First-principles data

monoclinic HfO2 in No. 14, silver-on-hafnium substitution (Ag_Hf), charge -2, spin 1/2, about C1 symmetry, nucleus: Hf with 7 O at 1.99 to 2.27 Å, 3.7 Å from the atom with the most spin / r2SCAN on HSE06 geometries (remark: hardly checked against measurements for such a metal; the isotropic part lacks core polarization) / Hf-177 isotropic HFCC: 13.1 MHz / axial part (A∥ − A_iso)/2 of the ¹⁷⁷Hf hyperfine tensor: 1.23 MHz